First-principles data

ZnSe, (110) biaxial strain, ε = -0.75% by GW (G0W0 from PBE) → calculated electronic band gap 2.38 eV; vs expt.: unstrained ZnSe (F-43m): band gap = 2.8 eV (bulk)
Zn2Be2STe3 (Cm), (001)-plane biaxial strain: +3%, cell clamped out of plane by AM05 → strain energy per atom 15.88 meV atom⁻¹, average in-plane stress (tensile positive) 3.484 GPa
SnTi3S8, sheet by HSEsol → E_vac − E_CBM 6.24 eV
InAlPBi (Pmm2) by PET-MAD-S 1.6 (machine-learned potential) → enthalpy of formation -0.19 eV atom⁻¹
WTaC2 (Pmm2) by revTPSS → volume 10.8 A^3/atom
Ni2CoRu (F-43m), lattice fixed to that of MnCoNi2 by GGA-PBEsol (remark: doubtful) → electronic density of states near the Fermi level (within about 0.2 eV) 1.620 states/eV per atom
HfVSiGe (Cm) by PET-OMAD-S (machine-learned potential) → shear modulus (VRH average) 43.02 GPa, Hill Young's modulus EH 116.6 GPa, maximum zone-centre phonon frequency ω_max of the modelled cell 402.2 cm-1, Voigt-Reuss-Hill Poisson ratio ν_VRH 0.356, longitudinal sound velocity vl (polycrystalline) 4.667 km s⁻¹, transverse wave speed cT in a polycrystalline solid 2.209 km s⁻¹
Ni2PtCoFe4 (P4/mmm) by GGA-PBEsol → magnetic moment 1.68 μ_B/atom
TaHfTe4 (P2/m) by rev-vdW-DF2 → electronic density of states near the Fermi level (within about 0.2 eV) 0.529 states/eV per atom
NbTa2N3 (P-6) by PW91 (remark: doubtful) → electronic density of states near the Fermi level (within about 0.2 eV) 0.114 states/eV per atom
CsCl-type RuSc by GGA-PBEsol → electronic density of states near the Fermi level (within about 0.2 eV) 0.902 states/eV per atom, mean Fermi speed 5.299 10⁵ m/s, m.p. 1865 K; vs expt.: melting point = 2473 K (B2)
ordered Ta1.5Nb0.5O5 (Pm), (010) biaxial strain, ε = -1.2% by GGA-PBE → maximum first-shell bond length around niobium 2.220 angstrom, strain perpendicular to the (010) plane 0.161 %
MnNbO4 (Cmmm) by GGA-PBE (remark: not the ground state) → enthalpy of formation -2.36 eV atom⁻¹
ordered Ge0.25Si0.75O2 (P-4m2), under 9 GPa by rigid-ion Morse (force field) → volume 16.8 A^3/atom
Ir2Mn2O7 (Fd-3m) by r²SCAN → calculated band gap on the k-point mesh, which may exceed the true gap (0 if below 0.1 eV) 0.00 eV
HfZrPb2O6 (Fm-3m) by MACE-MPA-0 (machine-learned potential) → enthalpy of formation -2.62 eV atom⁻¹
Al2NP (P3m1) by r²SCAN → wavenumber of the lowest-lying optical phonon at the Brillouin zone centre (negative if imaginary) 159.1 cm-1
Cr2Ta3HfC6 (C2), NM calculation by GGA-PBE → electronic density of states near the Fermi level (within about 0.4 eV) 0.646 states/eV per atom
NbOS, sheet by GGA-PBE → WF 5.98 eV
AuNaClI (Pmm2) by PBE+D3(BJ) → enthalpy of formation -0.83 eV atom⁻¹
ordered Ge0.125Si0.875 (R3m) by rSCAN (remark: doubtful: it includes the strain energy of another functional's geometry) → enthalpy of formation 0.01 eV atom⁻¹
AlGaScN3 (Imm2) by GGA-PBE (remark: without LO-TO splitting) → top zone-centre optical mode 617 cm-1
CoPd (R-3m), (0001) biaxial strain, ε = -1.5% by r²SCAN (remark: not the ground state) → magnetic moment 0.00 μ_B/atom; vs expt.: unstrained CoPd (phase not stated): saturation moment per atom = 1.16 μB
Heusler Ni2MnGe (Fm-3m) by r²SCAN → electronic density of states near the Fermi level (within about 0.2 eV) 0.519 states/eV per atom, mean Fermi speed 5.128 10⁵ m/s, spin polarisation of the electronic states near the Fermi level -21.21 %, max. atomic spin moment ms 3.716 μB